At the DFT (r2SCAN) level, tetragonal Co4Fe (I4/m, No. 87) shows a total magnetic moment per atom of 2.11 μB per atom. Measurements on Fe0.2Co0.8 (alloy) find a saturation moment per atom of 1.95 μB.
At the DFT (r2SCAN) level, tetragonal NiSmSi3 (I4mm, No. 107) (remark: 4f moments left out) shows a total magnetic moment per atom of 0.00 μB per atom.
At the vdW-DF3-opt2 level, trigonal MgTe2 (P-3m1, No. 164) shows a total magnetic moment per atom of 0.00 μB per atom.
According to DFT (r2SCAN), rhombohedral VCaO2 (R-3m, No. 166) has a total magnetic moment per atom of 0.00 μB per atom.
According to DFT (r2SCAN), orthorhombic PbTeO4 (Pbcn, No. 60) has a total magnetic moment per atom of 0.00 μB per atom.
According to DFT (r2SCAN), triclinic TaHf15C8N8 (P1, No. 1) has a total magnetic moment per atom of 0.00 μB per atom.
At the r²SCAN+rVV10 level, rhombohedral Pt8PdCa3 (R3m, No. 160) shows a total magnetic moment per atom of 0.00 μB per atom.
At the DFT (r2SCAN) level, orthorhombic NbHfB3 (Cmcm, No. 63) shows a total magnetic moment per atom of 0.00 μB per atom.